Sr-Cu-In compound SrCuIn₅ [P4/mmm] | r²SCAN | Sr 4d projected DOS at the Fermi level (states/eV per Sr atom): 0.40 | Cu 3d projected DOS at the Fermi level (states/eV per Cu atom): 0.14 | In 5s projected DOS at the Fermi level (states/eV per In atom): 0.10 | In 5p projected DOS at the Fermi level (states/eV per In atom): 0.40
PaReAl2 [P21/m] | r²SCAN | Pa 6d projected DOS at the Fermi level (states/eV per Pa atom): 0.45 | Pa 5f projected DOS at the Fermi level (states/eV per Pa atom): 1.00 | Re 5d projected DOS at the Fermi level (states/eV per Re atom): 0.41 | Al 3p projected DOS at the Fermi level (states/eV per Al atom): 0.17
Y4Ga2Si5 [P2/m] | r²SCAN | Y 4d projected DOS at the Fermi level (states/eV per Y atom): 0.38 | Ga 4s projected DOS at the Fermi level (states/eV per Ga atom): 0.007 | Ga 4p projected DOS at the Fermi level (states/eV per Ga atom): 0.11 | Si 3p projected DOS at the Fermi level (states/eV per Si atom): 0.14
Au₄SnSb (gold tin antimonide) [C2/m] | r²SCAN | Au 5d projected DOS at the Fermi level (states/eV per Au atom): 0.094 | Sn 5s projected DOS at the Fermi level (states/eV per Sn atom): 0.063 | Sn 5p projected DOS at the Fermi level (states/eV per Sn atom): 0.44 | Sb 5s projected DOS at the Fermi level (states/eV per Sb atom): 0.051 | Sb 5p projected DOS at the Fermi level (states/eV per Sb atom): 0.62
Ti-Mn-Ru compound Ti₃MnRu₄ [P4/mmm] | r²SCAN | Ti 3d projected DOS at the Fermi level (states/eV per Ti atom): 0.32 | Mn 3d projected DOS at the Fermi level (states/eV per Mn atom): 0.44 | Ru 4d projected DOS at the Fermi level (states/eV per Ru atom): 0.36
Y₆GeAs₅ [C2/m] | r²SCAN | Y 4d projected DOS at the Fermi level (states/eV per Y atom): 0.20 | Ge 4s projected DOS at the Fermi level (states/eV per Ge atom): 0.002 | Ge 4p projected DOS at the Fermi level (states/eV per Ge atom): 1.23 | As 4s projected DOS at the Fermi level (states/eV per As atom): 0.002 | As 4p projected DOS at the Fermi level (states/eV per As atom): 0.25
ScNi2Si2 [P4/nmm] | r²SCAN | Sc 3d projected DOS at the Fermi level (states/eV per Sc atom): 0.68 | Ni 3d projected DOS at the Fermi level (states/eV per Ni atom): 0.52 | Si 3p projected DOS at the Fermi level (states/eV per Si atom): 0.29
Sc5Ag2 [Ibam] | r²SCAN | Sc 3d projected DOS at the Fermi level (states/eV per Sc atom): 0.87 | Ag 4d projected DOS at the Fermi level (states/eV per Ag atom): 0.071
Y₇PtS₅ (yttrium platinum sulfide) [Cmcm] | r²SCAN | Y 4d projected DOS at the Fermi level (states/eV per Y atom): 0.64 | Pt 5d projected DOS at the Fermi level (states/eV per Pt atom): 0.17 | S 3p projected DOS at the Fermi level (states/eV per S atom): 0.069
Ta-Mo-Pt compound Ta₆Mo₅Pt [Immm] | r²SCAN | Ta 5d projected DOS at the Fermi level (states/eV per Ta atom): 0.27 | Mo 4d projected DOS at the Fermi level (states/eV per Mo atom): 0.53 | Pt 5d projected DOS at the Fermi level (states/eV per Pt atom): 0.23
AlGa₂Ir₂NiHf₃ [Amm2] | r²SCAN | Hf 5d projected DOS at the Fermi level (states/eV per Hf atom): 0.27 | Ni 3d projected DOS at the Fermi level (states/eV per Ni atom): 0.18 | Ir 5d projected DOS at the Fermi level (states/eV per Ir atom): 0.15 | Ga 4s projected DOS at the Fermi level (states/eV per Ga atom): 0.006 | Ga 4p projected DOS at the Fermi level (states/eV per Ga atom): 0.16 | Al 3p projected DOS at the Fermi level (states/eV per Al atom): 0.15
AuY₄C₂Sb [P6̄m2] | r²SCAN | Y 4d projected DOS at the Fermi level (states/eV per Y atom): 0.63 | Au 5d projected DOS at the Fermi level (states/eV per Au atom): 0.036 | C 2p projected DOS at the Fermi level (states/eV per C atom): 0.072 | Sb 5s projected DOS at the Fermi level (states/eV per Sb atom): 0.009 | Sb 5p projected DOS at the Fermi level (states/eV per Sb atom): 0.43
Sc4PdZnGa2 [R-3m] | r²SCAN | Sc 3d projected DOS at the Fermi level (states/eV per Sc atom): 0.65 | Pd 4d projected DOS at the Fermi level (states/eV per Pd atom): 0.21 | Zn 3d projected DOS at the Fermi level (states/eV per Zn atom): 0.009 | Ga 4s projected DOS at the Fermi level (states/eV per Ga atom): 0.013 | Ga 4p projected DOS at the Fermi level (states/eV per Ga atom): 0.15
Ca-Pd-Cu compound CaPd₄Cu₂ [I4/mmm] | r²SCAN | Ca 3d projected DOS at the Fermi level (states/eV per Ca atom): 0.13 | Pd 4d projected DOS at the Fermi level (states/eV per Pd atom): 0.26 | Cu 3d projected DOS at the Fermi level (states/eV per Cu atom): 0.11
Ti₃SnB (titanium tin boride) [Pm3̄m] | r²SCAN | Ti 3d projected DOS at the Fermi level (states/eV per Ti atom): 1.00 | Sn 5s projected DOS at the Fermi level (states/eV per Sn atom): 0.00 | Sn 5p projected DOS at the Fermi level (states/eV per Sn atom): 0.018 | B 2p projected DOS at the Fermi level (states/eV per B atom): 0.032
NiRhZnAl [F-43m] | r²SCAN | Ni 3d projected DOS at the Fermi level (states/eV per Ni atom): 0.65 | Rh 4d projected DOS at the Fermi level (states/eV per Rh atom): 0.52 | Zn 3d projected DOS at the Fermi level (states/eV per Zn atom): 0.010 | Al 3p projected DOS at the Fermi level (states/eV per Al atom): 0.36
GaCaBaGeN [P2₁/m] | r²SCAN | N 2p projected DOS at the Fermi level (states/eV per N atom): 0.007
AuSnSe (gold tin selenide) [Pnma] | r²SCAN+rVV10 | Au 5d projected DOS at the Fermi level (states/eV per Au atom): 0.12 | Sn 5s projected DOS at the Fermi level (states/eV per Sn atom): 0.14 | Sn 5p projected DOS at the Fermi level (states/eV per Sn atom): 0.22 | Se 4p projected DOS at the Fermi level (states/eV per Se atom): 0.23
Cu-Ag compound Cu₇Ag [C2/m] | r²SCAN | Cu 3d projected DOS at the Fermi level (states/eV per Cu atom): 0.10 | Ag 4d projected DOS at the Fermi level (states/eV per Ag atom): 0.054
Nb₃C₂ (niobium carbide) [P3̄m1] | r²SCAN | Nb 4d projected DOS at the Fermi level (states/eV per Nb atom): 0.50 | C 2p projected DOS at the Fermi level (states/eV per C atom): 0.080
Fe₇PtN₂ (iron platinum nitride) [Fm3̄m] | r²SCAN | Fe 3d projected DOS at the Fermi level (states/eV per Fe atom): 0.42 | Pt 5d projected DOS at the Fermi level (states/eV per Pt atom): 0.25 | N 2p projected DOS at the Fermi level (states/eV per N atom): 0.095
NiSe₄ (nickel selenide) [P2₁/c] | r²SCAN+rVV10 | Ni 3d projected DOS at the Fermi level (states/eV per Ni atom): 0.41 | Se 4p projected DOS at the Fermi level (states/eV per Se atom): 0.50
Y-Co-Al compound Y₄CoAl [F4̄3m] | r²SCAN | Y 4d projected DOS at the Fermi level (states/eV per Y atom): 0.57 | Co 3d projected DOS at the Fermi level (states/eV per Co atom): 0.31 | Al 3p projected DOS at the Fermi level (states/eV per Al atom): 0.31
Ta-Fe-Rh compound Ta₂FeRh₉ [P4/mmm] | r²SCAN | Ta 5d projected DOS at the Fermi level (states/eV per Ta atom): 0.29 | Fe 3d projected DOS at the Fermi level (states/eV per Fe atom): 0.33 | Rh 4d projected DOS at the Fermi level (states/eV per Rh atom): 0.60